r2SCAN on HSE06 geometries predicts that interstitial O in InGaZnO4 in P2/m (Ga and Zn ordered in rows, charge +1, spin 1/2, about Cs symmetry, nucleus: O with 1 O at 1.31 Å, 1 Ga at 2.04 Å and 1 In at 2.31 Å, part of the defect and with the most spin) (remark: the state is in doubt; in a test radical the isotropic part was over 25% off the all-electron value) has an isotropic ¹⁷O hyperfine constant A_iso of -58.4 MHz and an anisotropic ¹⁷O hyperfine coupling constant b (A∥ = a + 2b) of -77.4 MHz. r2SCAN on HSE06 geometries predicts that Fe on Hf's site in monoclinic HfO2 in P21/c (charge +2, spin 3, about C1 symmetry, nucleus: O with 1 Fe at 1.95 Å and 3 Hf at 2.24 to 2.64 Å, 1.95 Å from the atom with the most spin) (remark: a lower, rearranged state exists; in a test radical the isotropic part was over 25% off the all-electron value) has an isotropic ¹⁷O hyperfine constant A_iso of -7.90 MHz and an anisotropic ¹⁷O hyperfine coupling constant b (A∥ = a + 2b) of -3.29 MHz. HSE06 gives C_O in low quartz (SiO2) (charge 0, spin 1, about C1 symmetry, nucleus: O with 2 Si at 1.60 to 1.61 Å, 2.77 Å from the atom with the most spin) an isotropic ¹⁷O hyperfine constant A_iso of -5.33 MHz, an anisotropic ¹⁷O hyperfine coupling constant b (A∥ = a + 2b) of -1.63 MHz, a ¹⁷O NQCC of -5.03 MHz, a η_EFG of 0.25, a Voronoi spin population of the atom of 0.023 electrons and a s-orbital spin population in the atom's PAW sphere of 0.001 electrons. DD-PBE0 on HSE06 geometries gives C on Al's site next to interstitial O in α-Al2O3 in R-3c (charge 0, spin 1/2, about C1 symmetry, nucleus: O with 1 C at 1.20 Å, part of the defect, 1.84 Å from the atom with the most spin) (remark: this charge is never the stable one) an isotropic ¹⁷O hyperfine constant A_iso of -144 MHz, an anisotropic ¹⁷O hyperfine coupling constant b (A∥ = a + 2b) of -45.8 MHz, a ¹⁷O NQCC of 8.56 MHz and a Voronoi spin population of the atom of 0.236 electrons. HSE06 gives Cu_Ti in rutile TiO2 (charge +2, spin 5/2, about C1 symmetry, nucleus: O with 1 Cu at 1.97 Å and 2 Ti at 2.13 to 2.16 Å, 1.97 Å from the atom with the most spin, mean of 3 alike) (remark: a lower, rearranged state exists) an isotropic ¹⁷O hyperfine constant A_iso of -19.1 MHz, an anisotropic ¹⁷O hyperfine coupling constant b (A∥ = a + 2b) of -23.8 MHz, a ¹⁷O NQCC of -13.1 MHz, a η_EFG of 0.36, a Voronoi spin population of the atom of 1.019 electrons and a s-orbital spin population in the atom's PAW sphere of 0.019 electrons. DD-PBE0 on HSE06 geometries predicts that V_Zr in monoclinic ZrO2 (charge -1, spin 1/2, about C1 symmetry, nucleus: O with 1 O at 1.31 Å and 2 Zr at 2.20 to 2.39 Å, 1.31 Å from the atom with the most spin) (remark: the state is in doubt) has an isotropic ¹⁷O hyperfine constant A_iso of -29.6 MHz, an anisotropic ¹⁷O hyperfine coupling constant b (A∥ = a + 2b) of -57.8 MHz, a ¹⁷O NQCC of -13.7 MHz and a Voronoi spin population of the atom of 0.326 electrons. r2SCAN on HSE06 geometries gives N_O in ZnO (charge +1, spin 1, about C1 symmetry, nucleus: O with 4 Zn at 1.96 to 1.98 Å, 3.14 Å from the atom with the most spin) (remark: this charge is never the stable one; in a test radical the isotropic part was over 25% off the all-electron value) an isotropic ¹⁷O hyperfine constant A_iso of -3.26 MHz and an anisotropic ¹⁷O hyperfine coupling constant b (A∥ = a + 2b) of -3.37 MHz. DD-PBE0 on HSE06 geometries predicts that the Mg_In–V_In center in c-In2O3 (charge 0, spin 1, on the In site with 6 O at a mean 2.18 Å and the In site with 6 O at a mean 2.19 Å, about C1 symmetry, nucleus: O with 1 O at 1.21 Å, 1.21 Å from the atom with the most spin) has an isotropic ¹⁷O hyperfine constant A_iso of -38.9 MHz, an anisotropic ¹⁷O hyperfine coupling constant b (A∥ = a + 2b) of 44.4 MHz, a ¹⁷O NQCC of -9.07 MHz and a Voronoi spin population of the atom of 0.946 electrons.